DFT results

| Crystal | Space group | System | Method | Remark | Result |
|---|---|---|---|---|---|
| amorphous indium zinc oxide (In:Zn = 2:1 in atomic ratio) with interstitial oxygen | - | at a site where it rests at charge 0 as a peroxide ion, with O bonded to In at 2.26 Å, In at 2.31 Å, In at 2.34 Å, and O bonded to In at 2.22 Å, In at 2.33 Å, Zn at 2.47 Å, Fermi level at the conduction band minimum, against ½O2 | HISS | a learned potential made the glass; not checked against measurements, and a related check on crystals missed; a single hole may be bound too weakly; one site in one model | E$_{f}$ (q = -1) -0.08 eV |
| first intermediate in the aqueous cleavage of the Si-N bond of SiF3-N(SiH3)2 (a cluster model of silicon nitride) by NH2OH (by its O) | - | 3 further explicit waters, etchant at 1 mol/L, associative path; at this point: adduct | B3LYP-D4/C-PCM | - | r(Si–N_leaving) 1.742 Å; Si–O distance to the incoming group 1.690 Å; ∠(new ligand–central atom–leaving group) 122 deg |
| wurtzite-type CoO(0001) surface with a bridging OH coverage of 5.7 nm⁻² (model of the native oxide of Co) | - | reaction [C5H7O2]* + Ru(tmm)(CO)3 → [C5H7O2]Ru(tmm)(CO)2* + CO (Ru(tmm)(CO)3 = tricarbonyl(trimethylenemethane)ruthenium) at a full inhibitor layer of acetylacetone (enol) (bound by Hacac + OH* → C5H7O2* + H2O; 2.8 per nm²), 1.40 nm² cell, gas at 10 Pa | transition-state theory on optB88-vdW//r²SCAN+rVV10 | not checked against measurements; from a constrained structure, not a true saddle; other bonds change too; the final products' energy is unknown; this method nearly closes the oxide's gap; with estimated vibrations | lg(r$_{net}$ / s⁻¹) per site, competing pathways excluded, T = 150 °C -47.3; lg(r$_{net}$ / s⁻¹) per site, competing pathways excluded, T = 250 °C -38.4; lg(r$_{net}$ / s⁻¹) per site, competing pathways excluded, T = 350 °C -32.3 |
| a-In–Ga–Zn–O with cation ratio In:Ga:Zn = 2:1:1 | - | O atom (neighbours Zn at 1.90 Å (which has 4 O), Zn at 2.01 Å (4 O), In at 2.17 Å (5 O), In at 2.25 Å (5 O); 2.56 Å from the defect) at an O vacancy holding two H (charge 0; as two H on metals; the missing O was bonded to 1 In, 1 Ga and 2 Zn; nearest metals In at 1.9 Å, Ga at 2.0 Å, Zn at 2.1 Å, Zn at 2.2 Å and Zn at 3.6 Å) | DFT-r2SCAN | not checked against measurements; a learned potential made the glass; with the core hole its sign may differ | ΔE$_{B}$(O 1s, initial state) with respect to the pristine-film O average 0.21 eV; change in the atom's initial-state O 1s binding energy on introducing the defect 0.34 eV |
| wurtzite ZnO | P63mc | Zr on Zn's site, charge +2, no free-carrier scattering, 1e20 defects/cm³, 300 K, relaxation-time approximation | HSE06 (partly with r²SCAN force constants) + T-matrix and Boltzmann transport | the same calculation in r2SCAN missed its lab check on dopants that give free carriers; the defect's scattering is probably a little low; the change in the bonds probably reaches beyond the atoms calculated | cut-off frequency below which phonon modes account for 50% of the lattice heat conduction 2.1 THz; phonon mean-free-path threshold below which 50% of heat conduction occurs 100 nm |
| amorphous InGaZnO4 of low density (5.24 g/cm³) | - | O atom (bonded to 1 In and 2 Ga at 1.87 to 2.07 Å), defect-free, quenched sample 6 | DFT-r2SCAN | such values missed their lab check; a learned potential made the glass | ¹⁷O C_Q 4.88 MHz; quadrupolar asymmetry parameter η$_{Q}$ 0.32 |
| ferroelectric Pca2_1 HfO$_{2}$(001) film sandwiched between N-terminated TaN(111) electrodes under short-circuit conditions | - | 8 cation planes thick, rock-salt TaN strained to fit the film, abrupt single-domain model, polarization counted from cubic fluorite, at the interface that the polarization points away from | r²SCAN+rVV10 | not checked against measurements; an electrode reconstructed | areal density of O(film)–Ta(electrode) contacts 7.6 per nm²; d$_{min}$(O_film–Ta_electrode) 2.04 Å; average O(film)–Ta(electrode) contact distance 2.05 Å; areal density of Hf(film)–Ta(electrode) contacts 11.5 per nm²; d$_{min}$(Hf_film–Ta_electrode) 3.16 Å; average Hf(film)–Ta(electrode) contact distance 3.73 Å |
| S solute at the (10-12)[1-210] symmetrical tilt grain boundary in hcp Ru | - | one solute atom per 0.69 nm² | DFT-PBEsol | only its sign in r2SCAN was checked against measurements | Rice-Wang ΔW$_{sep}$ per solute, no solute migration to a better surface site after cleavage (< 0 embrittling) -0.86 eV |
| amorphous In-Zn oxide (In:Zn = 1:3) | - | O atom (bonded to 2 In and 2 Zn at 1.99 to 2.18 Å) (the higher in coupling of 2 such), defect-free, quenched sample 3 | DFT-r2SCAN | such values missed their lab check; a learned potential made the glass | ¹⁷O C_Q 1.55 MHz; quadrupolar asymmetry parameter η$_{Q}$ 0.71 |
| a-In–Ga–Zn–O with cation ratio In:Ga:Zn = 1:1:4 | - | Ga atom (bonded to 4 O; 3.75 Å from the defect) at interstitial H (charge -1; as H on metal; nearest metals Zn at 1.7 Å, In at 2.0 Å, Zn at 2.4 Å, Zn at 3.1 Å and Ga at 3.3 Å) | DFT-r2SCAN | not checked against measurements; a learned potential made the glass; usually not the lowest form at this charge; without the cell's charged background, about 0.2 eV higher per unit of positive charge; with the core hole its sign may differ | ΔE$_{B}$(Ga 1s, initial state) with respect to the pristine-film Ga average -0.13 eV; change in the atom's initial-state Ga 1s binding energy on introducing the defect 0.21 eV |
| third transition state in the aqueous cleavage of the Si-O bond of Si(OSiH3)F2-OSiH3 (a cluster model of SiO2) by F⁻ with NH4⁺ | - | 3 further explicit waters, etchant at 1 mol/L, its parts already together, associative path; at this point: 3 H transfers | B3LYP-D4/C-PCM | - | r(Si–O_leaving) 1.766 Å; magnitude of the imaginary vibrational frequency 634 cm-1 |
| a 4-atom Mg cluster on bare α-Al2O3(0001) | - | lowest form found, unreacted with the surface | HSE06+D3(BJ)//r²SCAN+rVV10 | the same calculation in r2SCAN+rVV10 missed its lab check; the flat form isn't level | energy released per atom when isolated adatoms aggregate into the cluster (positive if exothermic) 0.26 eV; per-atom atomisation energy of the adsorbed cluster into gas-phase atoms, leaving the clean slab 1.74 eV; energy cost of dividing into two surface-bound clusters with 2 and 2 atoms 1.26 eV |
| nitrided SiO2 on Si(001) | - | model's 108 Si atoms bonded to four Si in the Si in a stack | PBEsol on HSE06 geometries | atoms' shifts narrowly missed their lab check; one small model of the interface; the frozen core made Si's shifts 12% too large in test molecules | ⟨ΔE$_{B}$⟩ of Si 2p (initial state, zero at the mean line inside the Si) -0.04 eV; minimum initial-state ΔBE(Si 2p) vs. mean line in the Si interior -0.48 eV; upper end of the range of initial-state Si 2p BE shifts from the mean line inside the Si 0.22 eV |
| threefold-coordinated In atom (two P neighbors, one O neighbor, one dangling bond) near the Al$_{2}$O$_{3}$/In-terminated InP(001) interface | - | 0.5 Å into the InP from interface 1, the upper cation-terminated (001) face of InP against Al2O3, total charge +1, reaction: In-H + H in a bond of the channel → bare In + H2 | DFT-r2SCAN | one path at one site in one model; the bonds that change differ from those named; an end point may not be fully relaxed; not checked against measurements | reverse activation energy 1.10 eV |
| gas-phase reaction BH2F → BHF + H | - | - | a collision-limit estimate on CCSD(T)//PBE0-D3(BJ) | not checked against measurements | upper bound on log10(k∞/s⁻¹) at 200 °C -31.4; upper bound on log10(k∞/s⁻¹) at 300 °C -22.9; upper bound on log10(k∞/s⁻¹) at 400 °C -17.0 |
| gaseous TeCl(NEt2) | - | - | PBE0-D3(BJ) | - | magnitude of the dipole moment 2.93 D; highest occupied molecular orbital eigenvalue, ε$_{HOMO}$ -6.15 eV; computed ΔE$_{HOMO}$-LUMO 4.28 eV; zero-point vibrational energy 368.0 kJ mol⁻¹; absolute entropy at 298 K (standard state) 423 J/(mol K); wavenumber of the strongest IR-active mode in the harmonic approximation 3132 cm-1 |